ferroelectric LiTaO3 (R3c), Mn on Li's site / r2SCAN meta-GGA (remark: this charge state isn't settled) / distance from the Mn atom to its nearest neighbour, O (charge +6): 1.69 Å / displacement of the Mn atom from the lattice site (charge +6): 0.16 Å / distance from the Mn atom to its nearest neighbour, O (charge +5): 1.79 Å / displacement of the Mn atom from the lattice site (charge +5): 0.23 Å / distance from the Mn atom to its nearest neighbour, O (charge +4): 1.85 Å / displacement of the Mn atom from the lattice site (charge +4): 0.24 Å